Within rev-vdW-DF2, single H atom on CoAl(110) (Al/Co termination) with 6.6 preadsorbed CH₃ per nm² (slab cell with a surface area of 0.91 nm²) is found to have a shortest bond from adsorbate H to surface Co of 1.70 Å and a shortest bond from adsorbate H to surface Al of 1.86 Å.

Within rev-vdW-DF2, atomic H coadsorbed with a pre-existing PF₃ adlayer (1.8 nm⁻²) on Si-terminated CoSi₂(111) (slab cell with a surface area of 1.12 nm²) is found to have a shortest bond from adsorbate H to surface Co of 1.61 Å and a shortest bond from adsorbate H to surface Si of 1.72 Å.